PBEsol run on rutile-type SiO₂ finished: energy relative to the P3221 structure = 59.10 meV/atom